L1₁-ordered PtCu
functional: vdW-DF-cx
theoretical band gap: 0.0 eV

PbSi3C3Sn (P3m1, no. 156), -0.8% biaxial strain in the (0001) plane
functional: r²SCAN+rVV10
theoretical band gap: 0.0 eV